Computed values

crystal  space group  system  method  average DOS within approximately ±0.4 eV of the Fermi level [states/eV per atom]
InSr3O  Pm-3m  neutral Sr monovacancy (V_Sr), 40 atoms/cell  HSE12s  0.602